monoclinic SnSi₄ (tin silicide) (Cm, #8), -0.5% biaxial strain in the (010) plane by GLLB-SC → computed minimum direct band gap 0.848 eV